compound & space group & theory & elastic stiffness coefficient c13 [GPa] & elastic stiffness coefficient c33 [GPa] & elastic stiffness coefficient c44 [GPa] & isotropic Poisson ratio (VRH) & aggregate compressional wave velocity V_P [km/s] & aggregate shear-wave velocity V_S [km/s] \\
\hline
AlNb2W & P4/mmm, tetragonal & HSE06 & 144.4 & 291.7 & 101.5 & 0.308 & 5.628 & 2.965 \\